hydroxylated monoclinic HfO2(-111) surface with terminal and bridging OH densities of 2.3 and 2.3 nm⁻², respectively, reaction O-H* + MoCl5 → O-MoCl4* + HCl (first ligand exchange), lateral cell area of 1.31 nm² / RPBE//r2SCAN+rVV10 (remark: not checked against measurements; other bonds change too) / adsorption energy prior to reaction, negative for binding -0.89 eV
Si4O5N2 on Si(001), Si atom (bonded to 3 O at 1.63 to 1.64 Å and 1 N at 1.72 Å; bonded to the added O; 2.7 Å into the amorphous Si4O5N2 from the interface) at an N dangling bond (backed by two Si) with O in place of the N (charge 0; 3.6 Å into the amorphous Si4O5N2 from the interface) in a stack / HSE06 ΔSCF (remark: atoms' shifts narrowly missed their lab check; one small model of the interface; the frozen core made Si's shifts 12% too large in test molecules; includes this model's interface dipole) / Si 2p core-level shift relative to the mean binding energy inside defect-free Si 3.38 eV